Task: estimate the DFT (PBEsol) result for neutral interstitial Ne in PbGeO₃ (C2/m, monoclinic) (30-atom host supercell).
Answer: max. displacement of host atoms 1.733 Å

Task: estimate the r2SCAN meta-GGA result for neutral interstitial H in ordered Si₂.₅Ge₀.₅C₂ (Cm, monoclinic) (30-atom host supercell).
Answer: max. displacement of host atoms 0.160 Å

Task: estimate the DFT (PBEsol) result for a neutral Rb interstitial in CsRbO2 (Imm2) (32-atom cell).
Answer: max. displacement of host atoms 0.495 Å

Task: estimate the PBE+D3(BJ) result for a neutral Ga interstitial in InGaSSe (P-6m2) (32-atom cell).
Answer: max. displacement of host atoms 0.179 Å

Q: What does DFT (PBE) give for a neutral C interstitial in Ti₂CN (R-3m, rhombohedral) (28-atom host supercell)?
A: The max. displacement of host atoms is 0.601 Å.

Q: What does PBE+D3(BJ) give for neutral interstitial H in LaOI (P4/nmm, tetragonal) (24-atom host supercell)?
A: The max. displacement of host atoms is 0.197 Å.

Q: What does DFT (PBEsol) give for a neutral Ga interstitial in GaP (C2/m, monoclinic) (36-atom supercell at -1% (11-20) epitaxial strain)?
A: The max. displacement of host atoms is 0.199 Å.

Task: estimate the DFT (PBE) result for a neutral Co interstitial in Zr₄Co₄BiSb₃ (P-43m, cubic) (24-atom host supercell).
Answer: max. displacement of host atoms 0.077 Å

Q: What does DFT (PBEsol) give for neutral interstitial H in SnSi₂CGe₂ (P3m1, trigonal) (-2% biaxial strain in the (0001) plane of the ordered structure, 54-atom supercell)?
A: The max. displacement of host atoms is 0.917 Å.

Q: What does r2SCAN meta-GGA give for neutral interstitial Li in Al₃PAs₂ (I-4m2, tetragonal) (30-atom host supercell)?
A: The max. displacement of host atoms is 0.058 Å.

Q: What does r2SCAN+rVV10 give for neutral interstitial F in Ge₂BiSbTe₅ (R3m, rhombohedral) (36-atom host supercell)?
A: The max. displacement of host atoms is 1.215 Å.

Q: What does DFT (PBE) give for neutral interstitial N in spinel Co₃O₄ (28-atom host supercell)?
A: The max. displacement of host atoms is 0.792 Å.

Task: estimate the DFT (PBEsol) result for a neutral Se interstitial in Na₂SeO₄ (Fddd, orthorhombic) (28-atom host supercell).
Answer: max. displacement of host atoms 1.672 Å

Task: estimate the DFT (PBEsol) result for a neutral N interstitial in hcp Al (P63/mmc) (36-atom cell).
Answer: max. displacement of host atoms 0.174 Å

Task: estimate the DFT (PBEsol) result for neutral interstitial H in NiAs-type SnCu (32-atom host supercell).
Answer: max. displacement of host atoms 0.165 Å

Q: What does r2SCAN meta-GGA give for neutral interstitial H in ordered IrIn₁.₂₅Ga₀.₇₅ (P-43m, cubic) (48-atom host supercell)?
A: The max. displacement of host atoms is 0.147 Å.

Q: What does DFT (PBEsol) give for a neutral Si vacancy (site 3 of 3) in GeSi3C3Sn (R3m) (32-atom cell)?
A: The max. displacement of host atoms is 0.403 Å.

Task: estimate the rev-vdW-DF2 result for a neutral O interstitial in TiMoTe4 (P-6m2) (24-atom cell).
Answer: max. displacement of host atoms 0.493 Å

Q: What does DFT (PBE) give for a neutral Cu interstitial in Ge5SiN8 (I-4) (28-atom cell)?
A: The max. displacement of host atoms is 0.511 Å.

Q: What does DFT (PBE) give for neutral interstitial B in delta-MoN (P6₃mc, hexagonal) (32-atom host supercell)?
A: The max. displacement of host atoms is 0.242 Å.

Q: What does DFT (PBE) give for a neutral Al interstitial in AlCl3 (R-3c) (32-atom cell)?
A: The max. displacement of host atoms is 1.144 Å.

Task: estimate the DFT (PBEsol) result for neutral interstitial Li in rocksalt CdS (32-atom host supercell).
Answer: max. displacement of host atoms 0.265 Å

Q: What does r2SCAN meta-GGA give for a neutral Re interstitial in Re₃MoO₁₂ (P4/mmm, tetragonal) (32-atom host supercell)?
A: The max. displacement of host atoms is 0.690 Å.

Task: estimate the DFT (PBE) result for neutral interstitial O in Y₂PtZn (P4/mmm, tetragonal) (32-atom host supercell).
Answer: max. displacement of host atoms 0.365 Å